At the DFT (PBEsol) level, Ti₂CN (Cmmm) (+1.5% shear strain between [100] and [010]) shows a density of states within about 0.4 eV of the Fermi energy of 0.307 states/eV per atom.
According to DFT-LDA, C14 ScMn₂ (P6₃/mmc) has a density of states within about 0.4 eV of the Fermi energy of 1.141 states/eV per atom.
At the DFT (PBE) level, Mn₂AuSi (P4/mmm) shows a density of states within about 0.4 eV of the Fermi energy of 0.673 states/eV per atom and a largest local spin magnetic moment μ_spin of 2.407 Bohr magnetons.
At the r2SCAN+D3(BJ)+SOC level, Li₂TaNbP₂Cl₂ (P6̄m2) shows a density of states within about 0.4 eV of the Fermi energy of 0.480 states/eV per atom.